Crystal; Symmetry; System; Theory; Remark; Result
adlayer of CO on the Si-terminated (110) surface of Mo3Si; -; 1.35 nm² cell; RPBE//rev-vdW-DF2; not checked against measurements; "mean adsorption energy per adsorbate (negative if bound) (0.7 per nm²) -1.29 eV; mean adsorption energy per adsorbate (negative if bound) (3.0 per nm²) -1.27 eV; mean adsorption energy per adsorbate (negative if bound) (5.9 per nm²) -1.23 eV; mean adsorption energy per adsorbate (negative if bound) (11.8 per nm²) -0.59 eV"
wurtzite GaN; P63mc; interstitial F next to interstitial F, charge -1, spin 1/2, about Cs symmetry, nucleus: N with 4 Ga at 1.92 to 1.97 Å, 2.69 Å from the atom with the most spin, mean of 2 alike; DD-PBE0 on HSE06 geometries; -; "isotropic ¹⁴N hyperfine coupling a 9.27 MHz; axial ¹⁴N hyperfine coupling b (A∥ = a + 2b) 2.88 MHz; quadrupole coupling eQVzz/h of ¹⁴N -0.56 MHz; net spin on the atom (in its Voronoi cell) 0.050 electrons"